Computed values

Formula & Space group & Method & Remark & Result \\
\hline
Pnma PdSi(011) on Ia-3 Dy2O3(110) & - & r2SCAN+rVV10 & this method failed a lab check: work of separation & ideal work of separation 1.63 J/m^2 \\
CdP$_2$ (100) grown on CaWO$_4$ (001) & - & r2SCAN+rVV10 with HSE06 band edges & - & VBO (CdP$_2$ − CaWO$_4$) 3.79 eV; CBO (CdP$_2$ − CaWO$_4$) 0.323 eV \\
TiO$_2$ (110) [P4$_2$/mnm]/MgF$_2$ (110) junction & - & r2SCAN+rVV10 & - & ideal work of separation 1.74 J/m^2; minimum interfacial distance 2.03 Å; potential step due to the interface dipole -0.421 eV \\
Sr$_4$PbTi$_3$O$_{12}$ & #8 & r2SCAN meta-GGA & - & bulk modulus 144 GPa \\
BiMg$_2$InO$_6$ & #146 & HSE06 hybrid DFT & - & theoretical VBM–CBM gap 2.60 eV \\
ZrO2-terminated BaZrO$_3$ (001)/Pt (001) interface & - & r2SCAN+rVV10 & this method failed a lab check: a work of adhesion's change between two substrates & ideal work of separation 1.60 J/m^2; effective work of adhesion min(W$_{sep}$, 2γ_metal) 1.60 J/m^2; contact angle 111 degrees \\
PrPt$_2$ (110)/Li$_3$Sb (110) junction, fit 2 & - & r2SCAN+rVV10 & this method failed a lab check: work of separation & ideal work of separation 1.81 J/m^2 \\
Bi (01$\bar{1}$2)/SrO$_2$ (001) junction & - & r2SCAN+rVV10 & - & minimum interfacial distance 2.97 Å; potential step due to the interface dipole 0.350 eV \\
F-43m InSb(110) on Fm-3m PbTe(110), fit 2 & - & r2SCAN+rVV10 with HSE06 band edges & - & VBO (InSb − PbTe) 0.396 eV; CBO (InSb − PbTe) 0.228 eV \\
FePt (100)/cubic ZnS (110) junction & - & r2SCAN+rVV10 & - & minimum interfacial distance 2.30 Å; potential step due to the interface dipole -0.635 eV \\
NaCl (110)/Cu$_3$VSe$_4$ (110) junction, fit 2 & - & r2SCAN+rVV10 & - & ideal work of separation 0.622 J/m^2; minimum interfacial distance 2.21 Å; potential step due to the interface dipole -0.394 eV \\
PrOI (001) grown on SrTiO$_3$ (100) & - & r2SCAN+rVV10 with HSE06 band edges & 4f levels left out & VBO (PrOI − SrTiO$_3$) -0.189 eV; CBO (PrOI − SrTiO$_3$) 0.796 eV \\
ScSi/ZnSe (001) Schottky junction & - & r2SCAN with HSE06 band edges & this method failed a lab check: a barrier's change between two contacts on one III–V crystal; this method failed a lab check: a barrier's change between two nitrides or other such compounds on Si or Ge & φ$_{Bn}$ 0.703 eV; φ$_{Bp}$ 1.59 eV \\
Ta$_6$C$_5$ & #12 & r2SCAN meta-GGA & - & W$_{ad}$ on α-Al2O3(0001) (r2SCAN) 0.72 J/m^2; r2SCAN interface energy with α-Al2O3(0001) 3.11 J/m^2; W$_{ad}$/W$_{coh}$ on α-Al2O3(0001) (r2SCAN) 0.18 \\
Sc5Co2Bi & P4/mmm & r2SCAN+rVV10 & - & cell volume per atom 19.7 Å³ per atom \\
tetragonal HfO$_2$ (100)/CuAlS$_2$ (110) junction & - & r2SCAN+rVV10 & - & ideal work of separation 1.93 J/m^2; minimum interfacial distance 1.82 Å; potential step due to the interface dipole -2.66 eV \\